{"formula": "trigonal intermetallic HfMn3 (11-22) surface", "sg": "P3m1, no. 156", "xc": "DFT-r2SCAN", "specific surface energy [J/m2]": 1.99}
{"formula": "InSnBr3", "sg": "R3c", "case": "(10-11) surface", "xc": "r2SCAN+rVV10", "specific surface energy [J/m2]": 0.17}
{"formula": "PaSbO5", "sg": "C2/c", "xc": "DFT-HSE06", "remark": "without LO-TO splitting", "highest phonon wavenumber at q = 0 (without LO–TO splitting) [1/cm]": 853}
{"formula": "orthorhombic BaAg2GeTe4", "sg": "I222, no. 23", "xc": "r2SCAN+rVV10", "total magnetic moment per atom [μB/atom]": 0.00}
{"formula": "rhombohedral bismuth scandium selenide BiScSe2", "sg": "R-3m, no. 166", "xc": "r2SCAN+rVV10", "intraband plasma frequency for a-axis polarisation [eV]": 4.98, "plasma frequency for light polarized along b [eV]": 4.98, "c-axis plasma frequency [eV]": 0.72, "largest principal value of the plasma frequency tensor [eV]": 4.98}
{"formula": "YIrGe", "sg": "Pnma", "xc": "r2SCAN+rVV10", "E_form [eV atom⁻¹]": -1.02}
{"formula": "Sc3SbSe2", "sg": "C2/c", "xc": "DFT-r2SCAN", "imaginary part of the interband dielectric function averaged over 800–2500 nm": 6.0, "mean absorption cross section per unit volume of a small sphere in water at wavelengths from 700 to 1350 nm [μm² per μm³]": 17.6, "mean absorption cross section per unit volume of a small sphere in water at wavelengths from 400 to 700 nm [μm² per μm³]": 15.3}
{"formula": "scandium aluminate perovskite", "xc": "G0W0 from r2SCAN", "theoretical direct QP gap (G₀W₀+SOC) [eV]": 7.82, "theoretical energy of the minimum direct gap above Eg in G₀W₀ with SO coupling [eV]": 0.15}
{"formula": "monoclinic intermetallic Hf2Bi", "sg": "C2/m, no. 12", "xc": "r2SCAN+rVV10", "volume per atom [Å^3/atom]": 23.2}
{"formula": "cubic intermetallic ZrMo7", "sg": "Im-3m, no. 229", "xc": "DFT-r2SCAN", "bulk modulus K [GPa]": 243}
{"formula": "tetragonal Si2BP (110) surface", "sg": "I-42d, no. 122", "xc": "r2SCAN+rVV10", "specific surface energy [J/m2]": 2.07}
{"formula": "hexagonal Sc3Ru3BP2", "sg": "P-62m, no. 189", "xc": "DFT-PBEsol", "room-temperature resistivity [μΩ cm]": 36.0}